{"compound": "O vacancy close to the GaN(0001)/Al2SiO5 interface", "system": "3.3 Å into the amorphous Al2SiO5 from interface 2, the N face, (000-1), of GaN against Al2SiO5, at a site bonded to 1 Al + 1 Si, Fermi level at the VBM of GaN, against O2 molecules", "method": "HISS", "remark": "one site in one model; not checked against measurements", "formation energy (charge 0) [eV]": 6.21}